DFT results

At the BLYP level, Cu6AsN (Fm-3m) (remark: doubtful: the cell and its end members may not have kept one structure) shows a ΔE_mix vs. Pm-3m Cu3N and Pm-3m Cu3As of 3.882 meV per atom.